First-principles data

## tetragonal SrHfCuAs2 (space group I-4m2, tetragonal)
DFT-r2SCAN results
volume: 22.4 Å3/atom

## tetragonal Cs2K2AuCl3 (space group P4/mmm, tetragonal)
DFT-r2SCAN results
volume: 39.3 Å3/atom

## ScGa2AlN4 (space group P3m1), -1.5% biaxial strain in the (0001) plane
PET-OMat-S (machine-learned potential) results
volume: 11.9 Å3/atom

## Rb2CdF2I2 (space group I4/mmm), -0.5% biaxial strain in the (001) plane
SOGGA results
volume: 27.6 Å3/atom